We ran transition-state theory on rev-vdW-DF2//r2SCAN+rVV10 on the reaction Ru(chd)(CO)2* + H2 → Ru(chd)(CO)2(H2) (which leaves the surface) on amorphous SiO2 with 4.1 OH per nm², carrying the product of Ru(chd)(CO)3 → Ru(chd)(CO)2* + CO (1.45 nm² cell, gas at 10 Pa) (remark: not checked against measurements; a higher saddle may lie on the way; one patch of a glass that a learned potential made; the precursor's own reaction is doubtful; the slab has a lower form) and found that its Arrhenius parameter E_a for the rate constant from the adsorbed state at 250 °C is 0.21 eV, its log10 k_fwd (k_fwd in s⁻¹, adsorbed reactant) at 250 °C is 9.6, its log10 k_r (reverse reaction, k_r in s⁻¹) at 250 °C is 10.5 and its log10 of the reaction probability per surface collision at 250 °C is -3.3.